Computed values

- pristine (-111) facet of m-ZrO<sub>2</sub>, surface Zr atom (bonded to 6 O, and to Co of the adsorbate; 1.1 Å below the adsorbate-free surface's top heavy atom) beside intact adsorbed CoCp(CO)2, coverage 0.75 per nm²: HSE06 ΔSCF on r2SCAN+rVV10 geometries (remark: its lab check passed, but had no case like this; less sure, as electrons probably drifted into a level that the hole pulls down; less sure for a transition metal in a compound) XPS chemical shift of Zr 3d5/2 from the substrate component -0.05 eV